{"compound": "polar orthorhombic (Pca21) HfO2 with Tb on 6.25% of the cation sites and compensating vacancies on 1.56% of the O sites", "system": "cell and ions relaxed to zero stress, single Hf30Tb2O63 SQS cell", "method": "r2SCAN+rVV10", "effective coordination number of Tb": 6.4, "mean bond length of Tb [Å]": 2.278, "effective coordination number of Hf": 6.7, "mean bond length of Hf [Å]": 2.129, "effective coordination number of O": 3.4, "mean bond length of O [Å]": 2.133}